Computed values

Calculations on ordered Cd₀.₅Zn₀.₅S in P4̄m2 with PBEsol yield a calculated band gap of 1.59 eV.
With r2SCAN, we obtain for CaZrPd₄P₄ in C2/m a density of states within about 0.2 eV of the Fermi level of 0.307 states/eV per atom.